DFT results

Compound  Case  Method  Remark  XPS chemical shift of Co 2p3/2 from the substrate component [eV]  Initial-state contribution to the Co 2p3/2 core-level shift relative to the substrate peak [eV]  Final-state contribution to the Co 2p3/2 core-level shift relative to the substrate peak [eV]
clean Co(0001)  surface Co atom (bonded to H and 9 Co, and to Si of the adsorbate; 0.1 Å above the adsorbate-free surface's top heavy atom; one of 3 alike) beside the adsorbed product of the step SiH2* → SiH* + H* (earlier: SiH4 dissociates at its bond to H, then the fragment gives H to the face), adsorbate coverage of 1.19 per nm²  r2SCAN ΔSCF on r2SCAN+rVV10 geometries  its lab check passed, but had no case like this; the product may have lower forms; about the mean of a spin-split line  0.01  -0.03  0.04